Compound & Space group & Method & Result \\
\hline
SrCaNi2P2 & P-3m1 & r2SCAN & Ni 3d electron count per atom (filled states) 9.0; DOS-weighted average of E − E_F over occupied Ni 3d states -1.69 eV; P 3p electron count per atom (filled states) 4.4; DOS-weighted average of E − E_F over occupied P 3p states -3.24 eV \\
C₁₀H₁₂CuN₈S₂ & No. 14 & r²SCAN+rVV10 & Cu 3d electron count per atom (filled states) 9.3; centroid of the occupied Cu 3d PDOS (E_VBM = 0) -2.55 eV; C 2p electron count per atom (filled states) 2.6; centroid of the occupied C 2p PDOS (E_VBM = 0) -5.51 eV; N 2p electron count per atom (filled states) 3.5; centroid of the occupied N 2p PDOS (E_VBM = 0) -4.95 eV \\
Mn3Pt12Si & P4/mmm & r2SCAN & Mn 3d electron count per atom (filled states) 5.5; DOS-weighted average of E − E_F over occupied Mn 3d states -2.89 eV; Pt 5d electron count per atom (filled states) 9.0; DOS-weighted average of E − E_F over occupied Pt 5d states -3.56 eV; Si 3p electron count per atom (filled states) 2.6; DOS-weighted average of E − E_F over occupied Si 3p states -5.64 eV \\
Yb2OS2 & P21/c & r2SCAN & Yb 5d electron count per atom (filled states) 1.6; DOS-weighted average of E − E_F over occupied Yb 5d states -3.89 eV; Yb 4f electron count per atom (filled states) 13.2; DOS-weighted average of E − E_F over occupied Yb 4f states -1.77 eV; O 2p electron count per atom (filled states) 4.9; DOS-weighted average of E − E_F over occupied O 2p states -3.28 eV \\
W6MoCr & Cmmm & r2SCAN & W 5d electron count per atom (filled states) 4.9; DOS-weighted average of E − E_F over occupied W 5d states -3.16 eV; Mo 4d electron count per atom (filled states) 5.3; DOS-weighted average of E − E_F over occupied Mo 4d states -3.11 eV; Cr 3d electron count per atom (filled states) 5.1; DOS-weighted average of E − E_F over occupied Cr 3d states -2.18 eV \\
CoRh6Pt & P4/mmm & r2SCAN & Co 3d electron count per atom (filled states) 7.5; DOS-weighted average of E − E_F over occupied Co 3d states -3.00 eV; Rh 4d electron count per atom (filled states) 8.2; DOS-weighted average of E − E_F over occupied Rh 4d states -2.96 eV; Pt 5d electron count per atom (filled states) 8.8; DOS-weighted average of E − E_F over occupied Pt 5d states -3.97 eV \\
Ge(SeO₃)₂ & No. 14 & r2SCAN & O 2p electron count per atom (filled states) 4.9; centroid of the occupied O 2p PDOS (E_VBM = 0) -2.51 eV \\
AgAl₂OCl₅ & No. 61 & r2SCAN & Cl 3p electron count per atom (filled states) 5.5; centroid of the occupied Cl 3p PDOS (E_VBM = 0) -2.48 eV \\
La₂AuGa & No. 123 & r2SCAN & La 5d electron count per atom (filled states) 2.2; DOS-weighted average of E − E_F over occupied La 5d states -2.21 eV; La 4f electron count per atom (filled states) 0.2; DOS-weighted average of E − E_F over occupied La 4f states -1.55 eV; Au 5d electron count per atom (filled states) 9.6; DOS-weighted average of E − E_F over occupied Au 5d states -4.84 eV \\
Y2ZnTiO6 & P21/c & r2SCAN & Y 4d electron count per atom (filled states) 1.2; centroid of the occupied Y 4d PDOS (E_VBM = 0) -2.80 eV; Zn 3d electron count per atom (filled states) 9.9; centroid of the occupied Zn 3d PDOS (E_VBM = 0) -4.21 eV; Ti 3d electron count per atom (filled states) 2.0; centroid of the occupied Ti 3d PDOS (E_VBM = 0) -3.09 eV \\
YNpAs₂ & No. 123 & r2SCAN & Y 4d electron count per atom (filled states) 1.9; Np 6d electron count per atom (filled states) 2.3; Np 5f electron count per atom (filled states) 4.1; DOS-weighted average of E − E_F over occupied Np 5f states -0.75 eV; As 4s electron count per atom (filled states) 1.5; DOS-weighted average of E − E_F over occupied As 4s states -10.40 eV \\
CuAgAu & No. 12 & r2SCAN & Cu 3d electron count per atom (filled states) 9.8; DOS-weighted average of E − E_F over occupied Cu 3d states -2.55 eV; Ag 4d electron count per atom (filled states) 9.9; DOS-weighted average of E − E_F over occupied Ag 4d states -4.81 eV; Au 5d electron count per atom (filled states) 9.8; DOS-weighted average of E − E_F over occupied Au 5d states -4.69 eV \\
Li2CeCl6 & P-31c & r²SCAN+rVV10 & Ce 5d electron count per atom (filled states) 2.0; Ce 4f electron count per atom (filled states) 1.0; centroid of the occupied Ce 4f PDOS (E_VBM = 0) -0.58 eV; Cl 3p electron count per atom (filled states) 5.4; centroid of the occupied Cl 3p PDOS (E_VBM = 0) -1.06 eV \\
Mg3PtIn & C2/m & r2SCAN & Pt 5d electron count per atom (filled states) 9.4; DOS-weighted average of E − E_F over occupied Pt 5d states -3.43 eV; In 5s electron count per atom (filled states) 1.5; DOS-weighted average of E − E_F over occupied In 5s states -5.99 eV; In 5p electron count per atom (filled states) 3.3; DOS-weighted average of E − E_F over occupied In 5p states -2.61 eV \\
C₁₁H₁₀Cl₂N₄OZn & No. 43 & r²SCAN+rVV10 & Zn 3d electron count per atom (filled states) 10; centroid of the occupied Zn 3d PDOS (E_VBM = 0) -5.16 eV; C 2p electron count per atom (filled states) 2.7; centroid of the occupied C 2p PDOS (E_VBM = 0) -5.11 eV; O 2p electron count per atom (filled states) 4.7; centroid of the occupied O 2p PDOS (E_VBM = 0) -2.77 eV \\
Y₂Rh₃Ga₅ & No. 72 & r2SCAN & Ga 4p electron count per atom (filled states) 2.1; DOS-weighted average of E − E_F over occupied Ga 4p states -3.11 eV \\
La₂Fe₂P₂N & No. 12 & r2SCAN & P 3p electron count per atom (filled states) 3.8; DOS-weighted average of E − E_F over occupied P 3p states -3.92 eV; N 2p electron count per atom (filled states) 4.1; DOS-weighted average of E − E_F over occupied N 2p states -4.55 eV \\
Ta₂RhC & No. 166 & r2SCAN & Ta 5d electron count per atom (filled states) 3.8; DOS-weighted average of E − E_F over occupied Ta 5d states -3.74 eV; Rh 4d electron count per atom (filled states) 8.3; DOS-weighted average of E − E_F over occupied Rh 4d states -2.86 eV; C 2p electron count per atom (filled states) 3.3; DOS-weighted average of E − E_F over occupied C 2p states -5.30 eV \\
ZnMoTeO₆ & No. 18 & r²SCAN+rVV10 & Te 5p electron count per atom (filled states) 1.8; centroid of the occupied Te 5p PDOS (E_VBM = 0) -4.21 eV; O 2p electron count per atom (filled states) 4.9; centroid of the occupied O 2p PDOS (E_VBM = 0) -2.70 eV \\
La₃Al₃Si₂ & No. 63 & r2SCAN & Si 3p electron count per atom (filled states) 2.9; DOS-weighted average of E − E_F over occupied Si 3p states -2.84 eV \\
Fe₅Al & No. 65 & r2SCAN & Fe 3d electron count per atom (filled states) 6.8; DOS-weighted average of E − E_F over occupied Fe 3d states -2.55 eV; Al 3p electron count per atom (filled states) 2.7; DOS-weighted average of E − E_F over occupied Al 3p states -3.88 eV \\
BaGaGe & No. 194 & r2SCAN & Ge 4s electron count per atom (filled states) 1.4; DOS-weighted average of E − E_F over occupied Ge 4s states -8.79 eV; Ge 4p electron count per atom (filled states) 3.3; DOS-weighted average of E − E_F over occupied Ge 4p states -2.75 eV \\
TlPd2S3 & R-3m & r2SCAN & Tl 6s electron count per atom (filled states) 1.9; centroid of the occupied Tl 6s PDOS (E_VBM = 0) -4.57 eV; Tl 6p electron count per atom (filled states) 0.9; Pd 4d electron count per atom (filled states) 8.8; centroid of the occupied Pd 4d PDOS (E_VBM = 0) -2.94 eV; S 3p electron count per atom (filled states) 4.5 \\
Cs₅Tl₉ & No. 189 & r2SCAN & Cs 5p electron count per atom (filled states) 5.9; DOS-weighted average of E − E_F over occupied Cs 5p states -10.69 eV; Tl 6s electron count per atom (filled states) 1.5; DOS-weighted average of E − E_F over occupied Tl 6s states -5.95 eV; Tl 6p electron count per atom (filled states) 1.9; DOS-weighted average of E − E_F over occupied Tl 6p states -2.31 eV \\
KBaB₅O₉ & No. 14 & r2SCAN & K 3p electron count per atom (filled states) 6.0; centroid of the occupied K 3p PDOS (E_VBM = 0) -11.17 eV; Ba 5p electron count per atom (filled states) 5.9; centroid of the occupied Ba 5p PDOS (E_VBM = 0) -10.13 eV; B 2p electron count per atom (filled states) 1.1; centroid of the occupied B 2p PDOS (E_VBM = 0) -5.14 eV \\
AgRuSbO₆ & No. 15 & r2SCAN & Ag 4d electron count per atom (filled states) 9.4; DOS-weighted average of E − E_F over occupied Ag 4d states -2.80 eV; Ru 4d electron count per atom (filled states) 5.5; DOS-weighted average of E − E_F over occupied Ru 4d states -4.35 eV; Sb 5s electron count per atom (filled states) 0.7; DOS-weighted average of E − E_F over occupied Sb 5s states -8.43 eV \\
Ti₃SeBr₄Cl₃ & No. 143 & r²SCAN+U+rVV10 & Cl 3p electron count per atom (filled states) 5.4; centroid of the occupied Cl 3p PDOS (E_VBM = 0) -3.63 eV \\
GdRhSi & No. 62 & r2SCAN & Gd 5d electron count per atom (filled states) 2.2; DOS-weighted average of E − E_F over occupied Gd 5d states -2.64 eV; Gd 4f electron count per atom (filled states) 7.0; DOS-weighted average of E − E_F over occupied Gd 4f states -4.98 eV; Rh 4d electron count per atom (filled states) 8.3; DOS-weighted average of E − E_F over occupied Rh 4d states -2.94 eV \\
Cu₂(HF)₂(HF₂)F₂ & No. 15 & r²SCAN+U & Cu 3d electron count per atom (filled states) 9.5; centroid of the occupied Cu 3d PDOS (E_VBM = 0) -2.84 eV; H 1s electron count per atom (filled states) 0.3; centroid of the occupied H 1s PDOS (E_VBM = 0) -9.88 eV; F 2p electron count per atom (filled states) 5.7; centroid of the occupied F 2p PDOS (E_VBM = 0) -6.16 eV \\
ZrTi₂AuN & No. 123 & r2SCAN & N 2p electron count per atom (filled states) 4.2; DOS-weighted average of E − E_F over occupied N 2p states -5.26 eV \\
Li2SnP6O18 & P1 & r2SCAN & Sn 5s electron count per atom (filled states) 0.6; centroid of the occupied Sn 5s PDOS (E_VBM = 0) -8.69 eV; Sn 5p electron count per atom (filled states) 0.9; centroid of the occupied Sn 5p PDOS (E_VBM = 0) -6.02 eV; P 3p electron count per atom (filled states) 1.2; centroid of the occupied P 3p PDOS (E_VBM = 0) -5.75 eV \\
bismuth tungstate & No. 41 & r2SCAN & O 2p electron count per atom (filled states) 4.9; centroid of the occupied O 2p PDOS (E_VBM = 0) -2.63 eV \\